Calculated properties

amorphous In-Ga-Zn oxide (In:Ga:Zn = 1:3:2), Ga atom (with a share of the trapped electrons; neighbours O at 1.85, 2.01 and 2.08 Å; nearest metal Zn at 2.57 Å; 1.59 Å from the defect) at an O vacancy holding one H (charge -1; as H on metal; the missing O was bonded to 1 In, 1 Ga and 1 Zn; nearest metals Zn at 1.5 Å, Ga at 1.6 Å, In at 2.4 Å, Ga at 3.1 Å and Zn at 3.3 Å); LAK on r2SCAN geometries (remark: such values missed their lab check; a learned potential made the glass; the structure isn't a minimum in HSE06; metals trap two of the electrons, and in HSE06 such forms are almost never as stable as charge +1); quadrupole coupling C_Q of ⁷¹Ga -30.3 MHz; field-gradient asymmetry η 0.58